Simulation summary

Li$_2$SiAs$_2$ (Fdd2), (100) face by r²SCAN => surface energy 0.61 J/m²
Os$_4$AlSi$_3$ (P4/mmm), (108) face by PBEsol => surface energy 2.27 J/m²
KPt2S3 (R-3m), (0001) surface by r2SCAN+rVV10 => surface energy 0.29 J/m²
Ca$_3$Rh (C2/m), (001) face by r2SCAN+rVV10 => surface energy 0.36 J/m²
Cs2GeCl2F2 (Pnma), (010) surface by r2SCAN+rVV10 => surface energy 0.16 J/m²
Zr6In2N (Fm-3m), (111) surface by r²SCAN => surface energy 1.54 J/m²
ZnBe$_2$Te$_3$ (Cc), (101) face by r²SCAN => surface energy 0.39 J/m²
Ca3Be3Te2O12 (Ia-3d), (110) surface by r²SCAN => surface energy 1.83 J/m²
LaSnS (P4/nmm), (001) surface by r2SCAN+rVV10 => surface energy 0.76 J/m²
MgZnS$_2$ (P$\bar{4}$m2), (001) face by r²SCAN => surface energy 0.73 J/m²
BeAl2SiP4 (I-4), (110) surface by r²SCAN (remark: may be polar) => surface energy 1.17 J/m²
K$_2$Sr$_6$Cd$_7$Ge$_{39}$ (R3), (11$\bar{2}$0) face by r2SCAN+rVV10 (remark: may be polar) => surface energy 0.79 J/m²
Cu$_2$ZnGaSi$_2$P$_3$S$_3$ (P3$_1$), (10$\bar{1}$1) face by r2SCAN+rVV10 => surface energy 1.10 J/m²
W$_2$PN (P$\bar{6}$m2), (10$\bar{1}$0) face by r²SCAN => surface energy 1.86 J/m²
AlSnF$_5$ (P2/c), (010) face by r²SCAN => surface energy 0.04 J/m²
TlSc$_3$Te$_5$ (C2/m), (20$\bar{1}$) face by r²SCAN => surface energy 0.37 J/m²
LiCa$_2$Pd$_3$ (R$\bar{3}$m), (11$\bar{2}$3) face by r²SCAN => surface energy 0.98 J/m²
CsSmW$_2$O$_8$ (C2/c), (110) face by r2SCAN+rVV10 => surface energy 0.83 J/m²
Zr$_6$RuOs$_2$ (I4/mcm), (101) face by r²SCAN => surface energy 2.09 J/m²
Ba$_4$CdSb$_3$O$_{12}$ (Im$\bar{3}$m), (210) face by PBEsol => surface energy 0.81 J/m²
Mg$_2$Hf$_3$O$_8$ (P4$_3$32), (210) face by r²SCAN => surface energy 1.38 J/m²
C40 tantalum disilicide, (0001) face by r2SCAN+rVV10 => surface energy 2.77 J/m²
(102)-oriented Ag2 Mg1 Si1 Te4 surface (I-4) by r2SCAN+rVV10 => surface energy 0.46 J/m²
V2MoN3 (P-6m2), (10-13) surface by r²SCAN => surface energy 2.66 J/m²
MnRhZr$_2$Te$_2$ (P$\bar{4}$m2), (100) face, non-spin-polarized by r2SCAN+rVV10 => surface energy 1.72 J/m²
TiSe$_7$ (P2$_1$/m), (20$\bar{3}$) face by r2SCAN+D4 => surface energy 0.15 J/m²
K$_2$NiO$_3$ (Cmcm), (221) face, non-spin-polarized by r2SCAN+U => surface energy 0.49 J/m²
monoclinic yttrium oxytungstate, (21$\bar{1}$) face by r2SCAN+rVV10 => surface energy 1.20 J/m²
WMoTe4 (Cm), (111) surface by r²SCAN (remark: may be polar) => surface energy 0.43 J/m²
Gd$_2$Ni$_2$O$_7$ (Fd$\bar{3}$m), (111) face by r²SCAN (remark: may be polar) => surface energy 1.16 J/m²
KAu5Ga8 (P-3m1), (0001) surface by r²SCAN => surface energy 0.44 J/m²
Ge$_5$P$_{12}$Se$_5$ (P2$_1$/m), (101) face by r2SCAN+rVV10 (remark: may be polar) => surface energy 0.21 J/m²